Calculated properties

Compound & Symmetry & Case & Functional & Remark & Result \\
\hline
Co2 Ga1 Ge1 & No. 225 & +3% biaxial strain parallel to (001) & MACE-MPA-0 (machine-learned potential) & - & softest optical mode frequency at q = 0 (negative if unstable) 127.5 cm-1 \\
S8 Sn1 Ti1 W1 Zr1 & No. 2 & - & HSEsol & - & calculated bandgap 0.00 eV \\
Ba2 Co1 O2 Se2 Zn1 & No. 156 & in the unit cell of Sr2CoZnO2Se2 & optB88-vdW+U & - & max. atomic spin moment ms 2.514 μ_B \\
TaNbWMo & I4/mmm & - & optPBE-vdW & - & volume 17.0 Å³/atom \\
N1 Ti4 & No. 221 & in the unit cell of Zr4N & r2SCAN+SOC & - & max. atomic spin moment ms 0.991 μ_B; largest absolute orbital contribution to an atom's magnetic moment 0.018 μ_B \\
Hg2 Mg1 Se3 & No. 186 & - & PET-MAD-S 1.6 (machine-learned potential) & - & softest optical mode frequency at q = 0 (negative if unstable) 17.98 cm-1; lattice thermal conductivity at 300 K, averaged over x, y and z 0.981 W/m·K; lattice thermal conductivity perpendicular to the c axis at 300 K 1.120 W/m·K; phonon thermal conductivity along the c-axis at 300 K 0.703 W/m·K; isotropic average of the lattice thermal conductivity tensor at 300 K in the absence of isotopic disorder 0.994 W/m·K \\
Al1 As2 Ga2 N1 & No. 44 & - & DFT-LDA & without LO-TO splitting & highest optical phonon frequency at Γ 485 cm-1 \\
Ga4AlP2As3 & R3m & -3% biaxial strain in the (0001) plane & GGA-PBEsol & - & E_strain 22.47 meV atom⁻¹; average in-plane normal stress (+ tensile, − compressive) -5.791 GPa \\
Ca2 Dy1 S3 & No. 164 & - & HSE & - & calculated bandgap 0.00 eV \\
Mo1 Nb1 W10 & No. 2 & - & GGA-PBEsol & - & volume 15.8 Å³/atom \\
Bi1 Cd1 P1 & No. 5 & - & r²SCAN & - & mean bond length between the Bi site and its 4 nearest neighbours 2.927 Å \\
Cr1 Ru1 Ta1 V1 & No. 99 & - & HSE & - & density of states within about 0.2 eV of the Fermi energy 0.221 states/eV per atom; average electron speed at the Fermi level 4.922 10⁵ m/s; G_Hill 127.8 GPa; Young's modulus (Voigt–Reuss–Hill average) 330.6 GPa; C11 520.6 GPa; C12 124.3 GPa \\